First-principles data

* [Y(H₂O)₈]³⁺(aq) + Cl⁻(aq) ⇌ [YCl(H₂O)₇]²⁺(aq) + H₂O: PBE0-D3(BJ)/SMD//B3LYP-D4 with no outer waters (remark: the same calculation in ωB97M-V/SMD missed its lab check; the method's mean absolute error on like measurements is 8.8 log units) log10 of the association constant at 25 °C 6.2
* the aqueous equilibrium [NiF(H2O)5]⁺ + F⁻ ⇌ [NiF2(H2O)4] + H2O: ωB97M-V/SMD//B3LYP-D4 with 12 explicit outer waters (remark: this method missed its lab check; the method's mean absolute error on like measurements is 1.8 log units) log10 of the association constant at 25 °C -1.4, standard molar Gibbs energy of reaction at 25 °C 7.9 kJ mol⁻¹
* the aqueous equilibrium [Al(H2O)6]³⁺ + C2O4²⁻ ⇌ [Al(C2O4)(H2O)4]⁺ + 2 H2O, ligand, in any protonation state: oxalate: ωB97M-V/C-PCM//B3LYP-D4 with no outer waters (remark: the same calculation in ωB97M-V/SMD missed its lab check) log10 of the association constant at 25 °C 35.1
* aqueous-phase ligand substitution ([Cu(H₂O)₄]⁺ + NH₃ → [Cu(NH₃)(H₂O)₂]⁺ + 2 H₂O): r2SCAN-D4/SMD//B3LYP-D4 with no outer waters (remark: the same calculation in ωB97M-V/SMD missed its lab check; the method's mean absolute error on like measurements is 8.8 log units) log10 of the association constant at 25 °C 10.5
* binding of C₂O₄²⁻ to [Ru(C₂O₄)(H₂O)₄]⁺ in water to give [Ru(C₂O₄)₂(H₂O)₂]⁻ and 2 H₂O, ligand, in any protonation state: oxalate: ωB97M-V/SMD//B3LYP-D4 with no outer waters (remark: this method missed its lab check; the method's mean absolute error on like measurements is 8.1 log units) log10 of the association constant at 25 °C 20.0, standard molar Gibbs energy of reaction at 25 °C -114.1 kJ mol⁻¹
* substitution of C₆H₅N₃ for H₂O in aqueous [Cu(H₂O)₆]²⁺ to form [Cu(C₆H₅N₃)(H₂O)₅]²⁺, ligand, in any protonation state: benzotriazole: LC-ωPBE-D3(BJ)/SMD//B3LYP-D4 with no outer waters (remark: the same calculation in ωB97M-V/SMD missed its lab check; the method's mean absolute error on like measurements is 8.8 log units; a structure keeps a stray imaginary mode) log10 of the association constant at 25 °C 4.2
* complexation reaction [PtCl₄(H₂O)₂] + Cl⁻ ⇌ [PtCl₅(H₂O)]⁻ + H₂O in aqueous solution: ωB97M-V/C-PCM//B3LYP-D4 with no outer waters (remark: the same calculation in ωB97M-V/SMD missed its lab check) log10 of the association constant at 25 °C 11.7
* the aqueous equilibrium [Co(H2O)6]³⁺ + F⁻ ⇌ [CoF(H2O)5]²⁺ + H2O: ωB97M-V/SMD//B3LYP-D4 with 12 explicit outer waters plus a DLPNO-CCSD(T) correction found without them (remark: the same calculation in ωB97M-V/SMD missed its lab check; the method's mean absolute error on like measurements is 2.3 log units) log10 of the association constant at 25 °C 7.4